Computed values

amorphous In-Zn-O with In:Zn = 5:1, In atom (bonded to 5 O; to 6 O without the defect; 2.80 Å from the defect) at an O vacancy (charge +2; the missing O was bonded to 4 In and 1 Zn; nearest metals Zn at 2.2 Å, In at 2.5 Å, In at 2.6 Å, In at 2.7 Å and In at 2.8 Å); HSE06 on r2SCAN geometries (remark: such values missed their lab check, which had only other elements; a learned potential made the glass; the sign means little, as η is near 1); ¹¹⁵In nuclear quadrupole coupling constant (C_Q) 212 MHz
rearranged form of bare β-Ga2O3(010), after replacing 0.7 O per nm² by S, 1.37 nm² cell; r2SCAN+rVV10 (remark: from a provisional projection); mean ICOHP in the starting surface of the gallium–oxygen back bonds that remain intact, surface Ga subsequently bonded to 1 added S -4.53 eV; final-state average ICOHP of the unbroken back bonds to O of surface Ga atoms having 1 added S neighbors -4.53 eV
amorphous Al$_2$O$_3$ with 7.2×10¹⁴ OH/cm², reaction C3H9Si* + H2 → C3H10Si + H* at a full inhibitor layer of (diethylamino)trimethylsilane (bound by SiMe3(NEt2) + H* → SiC3H9* + C4H11N; 2.7 per nm²), 1.11 nm² cell, gas at 10 Pa; transition-state theory on HSE06-D3(BJ)//r2SCAN+rVV10 (remark: r2SCAN+rVV10 missed its lab check on layers' densities and losses; one patch of a glass that a learned potential made; the slab has a lower form; with estimated vibrations); log10 k$_{fwd}$ (k$_{fwd}$ in s⁻¹, adsorbed reactant) at 250 °C -11.0
a-InGaZnO$_4$ cooled at a rate of 270 × 10¹² K/s, O atom (bonded to 1 In and 3 Ga; 3.68 Å from the defect) at an O vacancy holding one H (charge -1; as H on metal; the missing O was bonded to 1 In, 1 Ga and 1 Zn; nearest metals Zn at 1.5 Å, Ga at 2.0 Å, In at 2.8 Å, In at 3.2 Å and Ga at 3.3 Å); LAK on r2SCAN geometries (remark: such values missed their lab check; a learned potential made the glass; it may ionize in a larger cell; metals trap two of the electrons, and in HSE06 such forms are almost never as stable as charge +1); ¹⁷O quadrupolar coupling constant C_Q 1.96 MHz
Co in #225, suspended (110)-oriented film, 0.49 nm in thickness,, 4 atomic layers, 300 K, current along [1-10]; RPBE on rescaled PBEsol geometries (remark: not checked against measurements); width-normalized ballistic conductance at ΔE$_F$ = -0.2 eV 8.68 G₀/nm; width-normalized ballistic conductance at ΔE$_F$ = -0.1 eV 9.67 G₀/nm; width-normalized ballistic conductance at ΔE$_F$ = +0.1 eV 8.91 G₀/nm; width-normalized ballistic conductance at ΔE$_F$ = +0.2 eV 9.33 G₀/nm
conversion of the ring species cyclo[CH$_2$CH$_2$CH$_2$CH$_2$CH$_2$CH$_2$]* to cyclo[CH$_2$CH$_2$CH$_2$CH$_2$CH$_2$CH]* with release of H* onto Ir(111); harmonic transition-state theory on RPBE//rev-vdW-DF2 (remark: the reactant is unbound in this method, so this means little); base-10 logarithm of the forward reaction rate constant in s⁻¹ at 200 °C 5.1; base-10 logarithm of the forward reaction rate constant in s⁻¹ at 300 °C 6.5; base-10 logarithm of the forward reaction rate constant in s⁻¹ at 400 °C 7.5
the third transition state in the aqueous cleavage of the Si-Si bond of Si(SiH3)2(OH)-SiH3 (a cluster model of silicon) by HF, 6 further explicit waters, etchant at 1 mol/L, associative path; at this point: H transfer; B3LYP-D4/C-PCM; internuclear distance of the scissile Si–Si bond to the leaving group 4.081 Å; abs(ν$_{imag}$) 549 cm-1
attack of aqueous F⁻ on the oxide of SiGe (modeled by the SiF$_3$-OGe(OH)$_3$ cluster) with rupture of the Si–O bond, 3 further explicit waters, etchant at 1 mol/L, associative path; ωB97M-V/C-PCM//B3LYP-D4 (remark: this method missed its lab check; the change with temperature is unreliable); log10(k$_{Eyring}$/s⁻¹) per bond at 80 °C with 1 mol/L etchant 5.1